First-principles data

Compound & Space group & Theory & Result \\
\hline
CdBaAsF & P4/nmm, tetragonal & DFT-HSE06 & computed minimum vertical gap between the valence and conduction bands 1.65 eV; density 6.05 g/cm3; E$_{hull}$ (compound itself excluded from the hull) -5 meV/atom \\
Rb2Be4SiAs2 & P2/m & DFT-HSE06 & computed minimum vertical gap between the valence and conduction bands 1.81 eV \\
NaAlC$_{2}$O$_{6}$ & C2/c, monoclinic & DFT-HSE06 & computed minimum vertical gap between the valence and conduction bands 7.07 eV \\
Fr3Ra2SbBr4 & P4/mmm & DFT-HSE06 & computed minimum vertical gap between the valence and conduction bands 0.62 eV \\